Simulation summary

1. bare RuAl(110), C atom (bonded to 2 C and N) of intact adsorbed aniline, coverage 1.00 per nm²: r²SCAN ΔSCF on r²SCAN+rVV10 geometries (remark: not checked against measurements) core-level C 1s binding-energy shift (relative to C bonded to N and 2 C in gaseous aniline, after adding the adsorbate-free surface's work function) -1.26 eV, initial-state part of the C 1s shift (relative to C bonded to N and 2 C in gaseous aniline, after adding the adsorbate-free surface's work function) 1.94 eV, final-state (screening) part of the C 1s shift (relative to C bonded to N and 2 C in gaseous aniline, after adding the adsorbate-free surface's work function) -3.20 eV
2. silylated SiO2 (α-cristobalite, (101) face) with 2.4 –OSi(CH₃)₃ and 2.4 residual OH per nm², C atom (in C4H8O; bonded to 2 H and 2 C; one of 2 alike) of reacted butanal (turned into C5H11O (with CH3 from the slab, on Si)), coverage = 0.61/nm2: r²SCAN ΔSCF on r²SCAN+rVV10 geometries (remark: not checked against measurements; one of several forms of this termination; other products may be lower) core-level C 1s binding-energy shift (relative to C bonded to 2 H and 2 C in gaseous butanal, 1.52 and 1.52 Å from its heavy neighbours) -1.21 eV, initial-state part of the C 1s shift (relative to C bonded to 2 H and 2 C in gaseous butanal, 1.52 and 1.52 Å from its heavy neighbours) -0.47 eV, final-state (screening) part of the C 1s shift (relative to C bonded to 2 H and 2 C in gaseous butanal, 1.52 and 1.52 Å from its heavy neighbours) -0.74 eV
3. clean Ir(111) surface, C atom (in CH3; bonded to 3 H, and to Ir of the surface) of the adsorbed product of the step Pt(MeCp)Me3 → Pt(MeCp)Me2* + Me*, coverage = 0.98/nm2: r²SCAN ΔSCF on r²SCAN+rVV10 geometries (remark: not checked against measurements; the product may have lower forms) core-level C 1s binding-energy shift (relative to C bonded to 3 H and C in gaseous Pt(MeCp)Me3, after adding the adsorbate-free surface's work function) -2.40 eV, initial-state part of the C 1s shift (relative to C bonded to 3 H and C in gaseous Pt(MeCp)Me3, after adding the adsorbate-free surface's work function) 0.71 eV, final-state (screening) part of the C 1s shift (relative to C bonded to 3 H and C in gaseous Pt(MeCp)Me3, after adding the adsorbate-free surface's work function) -3.11 eV
4. bare amorphous InGaZnO4, C atom (bonded to 3 H and N; C-N 1.44 Å; one of 7 alike) of intact adsorbed Sn(NMe2)4, coverage 0.86 per nm²: PBEsol ΔSCF on r²SCAN+rVV10 geometries (remark: not checked against measurements; one small patch, and a learned potential made the glass) core-level C 1s binding-energy shift (relative to C bonded to 3 H and N in gaseous Sn(NMe2)4) 0.47 eV
5. bare Mo(110), C atom (bonded to H, 2 C and Zr; one of 5 alike) of intact adsorbed ZrCp(NMe2)3, coverage 0.89 per nm²: r²SCAN ΔSCF on r²SCAN+rVV10 geometries (remark: not checked against measurements; the hole is probably overscreened in this small cell; a charge-transfer final state, so the main line may lie higher) core-level C 1s binding-energy shift (relative to C bonded to H, 2 C and Zr in gaseous ZrCp(NMe2)3, after adding the adsorbate-free surface's work function) -0.03 eV, final-state (screening) part of the C 1s shift (relative to C bonded to H, 2 C and Zr in gaseous ZrCp(NMe2)3, after adding the adsorbate-free surface's work function) -1.70 eV
6. clean Si(100)-p(2×2) with buckled dimers, C atom (in CH3Al; bonded to 3 H and Al) of reacted AlHMe2 (split into CH4Al (on Si) and CH3 (on Si)), coverage = 0.85/nm2: PBEsol ΔSCF on r²SCAN+rVV10 geometries (remark: not checked against measurements; other products may be lower) core-level C 1s binding-energy shift (relative to C bonded to 3 H and Al in gaseous AlHMe2) -0.97 eV
7. H/Ru(0001) (1 ML, fcc hollow), C atom (in CH3O; bonded to 3 H and O) of reacted HCHO (turned into CH3O (with H from the slab, on Ru)), coverage = 0.99/nm2: PBEsol ΔSCF on r²SCAN+rVV10 geometries (remark: not checked against measurements; other products may be lower) core-level C 1s binding-energy shift (relative to C bonded to 2 H and O in gaseous HCHO, after adding the adsorbate-free surface's work function) -3.61 eV
8. 4H-SiC, vacancy-P pair (V_C–P_Si), 4H polytype, charge -1, on the C site with 4 Si at 1.89 Å and the Si site with 4 C at 1.89 to 1.90 Å, atom: C with 1 P at 1.88 Å and 3 Si at 1.89 to 1.91 Å, 1.9 Å from the defect: r²SCAN ΔSCF (remark: such values missed their lab check) core-level C 1s binding-energy shift (relative to the same site in the perfect crystal) 0.18 eV, core-level C 1s binding-energy shift (relative to the mean over C's sites in the perfect crystal) 0.20 eV, initial-state part of the C 1s shift (relative to the same site in the perfect crystal) 0.33 eV, final-state (screening) part of the C 1s shift (relative to the same site in the perfect crystal) -0.15 eV
9. bare β-Si3N4(0001), C atom (bonded to 2 C and N) of intact adsorbed aniline, coverage 0.67 per nm²: r²SCAN ΔSCF on r²SCAN+rVV10 geometries (remark: not checked against measurements; the surface is metastable, as it has a lower form) core-level C 1s binding-energy shift (relative to C bonded to N and 2 C in gaseous aniline) -0.19 eV, initial-state part of the C 1s shift (relative to C bonded to N and 2 C in gaseous aniline) 1.39 eV, final-state (screening) part of the C 1s shift (relative to C bonded to N and 2 C in gaseous aniline) -1.58 eV
10. bare α-Al2O3(0001), C atom (in CH3Zn; bonded to 3 H and Zn) of reacted ZnMe2 (split into CH3Zn (on O) and CH3 (on Al)), coverage 0.73 per nm²: r²SCAN ΔSCF on r²SCAN+rVV10 geometries (remark: not checked against measurements; other products may be lower) core-level C 1s binding-energy shift (relative to C bonded to 3 H and Zn in gaseous ZnMe2) -1.55 eV, initial-state part of the C 1s shift (relative to C bonded to 3 H and Zn in gaseous ZnMe2) -0.61 eV, final-state (screening) part of the C 1s shift (relative to C bonded to 3 H and Zn in gaseous ZnMe2) -0.94 eV
11. hydroxylated m-HfO2(-111) with terminal and bridging OH coverages of 2.3 and 2.3 nm⁻², C atom (bonded to H and 2 C; one of 2 alike) of intact adsorbed thiophene, coverage = 0.76/nm2: PBEsol ΔSCF on r²SCAN+rVV10 geometries (remark: not checked against measurements) core-level C 1s binding-energy shift (relative to C bonded to H and 2 C in gaseous thiophene) -0.57 eV
12. clean NiAl(110) surface, C atom (in C5CrO5; bonded to O and Cr; one of 4 alike) of reacted Cr(CO)6 (split into C5CrO5 (on Al and Ni) and CO (on Ni)), coverage = 1.08/nm2: PBEsol ΔSCF on r²SCAN+rVV10 geometries (remark: not checked against measurements; other products may be lower) core-level C 1s binding-energy shift (relative to C bonded to O and Cr in gaseous Cr(CO)6, after adding the adsorbate-free surface's work function) -2.99 eV
13. clean AlN(10-10) surface, C atom (in C2H6N; bonded to 3 H and N; one of 2 alike) of reacted SiH(NMe2)3 (split into C4H13N2Si (on Al and N) and C2H6N (on Al)), coverage = 1.08/nm2: r²SCAN ΔSCF on r²SCAN+rVV10 geometries (remark: not checked against measurements; other products may be lower) core-level C 1s binding-energy shift (relative to C bonded to 3 H and N in gaseous SiH(NMe2)3) -0.98 eV, initial-state part of the C 1s shift (relative to C bonded to 3 H and N in gaseous SiH(NMe2)3) 0.40 eV, final-state (screening) part of the C 1s shift (relative to C bonded to 3 H and N in gaseous SiH(NMe2)3) -1.38 eV
14. bare Cu(111), C atom (in C4FeO4; bonded to O and Fe, and to Cu of the surface; one of 2 alike) of reacted Fe(CO)5 (split into C4FeO4 (on Cu) and CO (on Cu)), coverage 1.14 per nm²: RPBE ΔSCF on r²SCAN+rVV10 geometries (remark: not checked against measurements; other products may be lower) core-level C 1s binding-energy shift (relative to C bonded to O and Fe in gaseous Fe(CO)5, the mean over its unlike such atoms, after adding the adsorbate-free surface's work function) -3.31 eV
15. clean Rh(111) surface, C atom (bonded to 3 H and C) of intact adsorbed EtOH, coverage = 1.01/nm2: RPBE ΔSCF on r²SCAN+rVV10 geometries (remark: not checked against measurements) core-level C 1s binding-energy shift (relative to C bonded to 3 H and C in gaseous EtOH, after adding the adsorbate-free surface's work function) -1.12 eV
16. clean C54 TiSi2(001) surface, C atom (bonded to 3 H and Pt, and to Ti of the surface) of intact adsorbed Pt(MeCp)Me3, coverage = 0.64/nm2: RPBE ΔSCF on r²SCAN+rVV10 geometries (remark: not checked against measurements; the thin slab distorts; the surface is metastable, as it has a lower form; partly dissociated, with a bond stretched by over 18%; at best metastable, as a reacted form is lower) core-level C 1s binding-energy shift (relative to C bonded to 3 H and Pt in gaseous Pt(MeCp)Me3, after adding the adsorbate-free surface's work function) -1.17 eV
17. TiN(111) with a complete O monolayer at the would-be N positions and 1/3 ML of H bound to O, C atom (in C5H14AlO; bonded to 3 H and C; one of 2 alike) of reacted AlMe2(OiPr) (turned into C5H14AlO (with H from the slab, on O)), coverage = 1.08/nm2: PBEsol ΔSCF on r²SCAN+rVV10 geometries (remark: not checked against measurements; an idealized termination; other products may be lower; the hole is probably overscreened in this small cell) core-level C 1s binding-energy shift (relative to C bonded to 3 H and C in gaseous AlMe2(OiPr), after adding the adsorbate-free surface's work function) -1.00 eV